{"formula": "Mg₅Se₄Te(100) slab", "sg": "I4̄m2, tetragonal", "case": "4.3 Å thin film", "xc": "HSE06 hybrid DFT", "calculated electronic band gap [eV]": 3.26}
{"formula": "Sc4Ag2ZnGa", "sg": "R-3m", "case": "(11-20) surface, 4.7 Å film", "xc": "HISS", "calculated electronic band gap [eV]": 0.00}
{"formula": "Al₃GaN₃P", "sg": "Pm, monoclinic", "xc": "mBJ", "calculated electronic band gap [eV]": 1.37}
{"formula": "NbCo3", "case": "(0001) film, about 14 Å thick, with Rh for the outermost Co", "xc": "HSE06 hybrid DFT", "calculated electronic band gap [eV]": 0.00}